According to GGA-PBEsol, FrBrCl in C2/m (at p = 2 GPa) has a calculated minimum vertical band gap of 2.424 eV.

At the SCAN0 level, BeZnI3Br in P1 shows a calculated minimum vertical band gap of 5.275 eV.

At the WC level, hexagonal ZnSe (shear strain of +3.6% between the [11-20] and [1-100] directions) shows a calculated minimum vertical band gap of 1.450 eV. Experiment gives unstrained ZnSe (wurtzite, P63mc) a band gap of 2.8 eV.

At the HSE level, Pb4CdTe5 in R-3m shows a calculated minimum vertical band gap of 1.114 eV.